Calculations on Ga₂ZrHf (I4₁md, no. 109) with DFT-r2SCAN yield a V/N of 18.8 Å3/atom.

Calculations on PbZrSn₂O₆ (P4mm, no. 99) (under 2.5 GPa pressure) with MACE-MPA-0+D3(BJ) (machine-learned potential) yield a V/N of 14.1 Å3/atom.

Calculations on Hg₄Cd₂S₃Se₃ (Cm, no. 8) ((100) biaxial strain, ε_∥ = -2.4%, ε_⊥ = 0) with DFT-r2SCAN yield an E_strained − E_unstrained of 12.62 meV per atom and an average in-plane stress (tensile positive) of -3.085 GPa.

With DFT-HSE06, we obtain for BiFeO₄ (I4₁/a, no. 88) (remark: doubtful) a V/N of 11.4 Å3/atom.